compound & space group & system & functional & remark & result \\
\hline
SnF4 & I4/mmm & sheet, 2 layers & DFT (LDA) & - & electron affinity 7.2 eV \\
MnFeTe2 & P-3m1 & - & MACE-MPA-0 (machine-learned potential) & without LO-TO splitting & top optical phonon 159 cm-1 \\
PtTe & P6$_{3}$/mmc & (10$\bar{1}$0) slab, 11.0 Å film & DFT-PBEsol & - & work function 4.6 eV \\
ReSTe & F$\bar{4}$3m & (001) slab, 15.0 Å film & DFT-PBEsol & - & surface energy 0.6 J/m2 \\